Simulation summary

When Mg on Hf's site next to interstitial H in HfZrO4 in Pc (net spin 1 μB at charge 0 and 0 μB at charge -1, in a metastable form at charge -1) is calculated with HISS + one-dimensional multiphonon theory with HSE06 coupling (remark: one charge is never the lowest (negative U); the host also self-traps holes; near or past the s-wave limit, so it only shows fast capture; such values missed their lab check badly, and real capture can be far faster), the σp(T = 300 K) for direct multiphonon capture of a hole at a defect of charge -1 is 4.9e-13 cm². When the SiH2(GeH3)-H cluster modelling SiGe, with its Si-H bond oxidized by H2O2 + HCl in aqueous solution (one-step oxidation mechanism, with 3 additional explicit waters, etchant as a preformed complex at 1 M) is calculated with ωB97M-V/SMD//B3LYP-D4 (remark: this method missed its lab check), the ΔG(separated reactants → reactant complex) at 25 °C is 30.0 kJ mol⁻¹ and the G(product complex) − G(separated reactants) at 25 °C is -402.8 kJ mol⁻¹.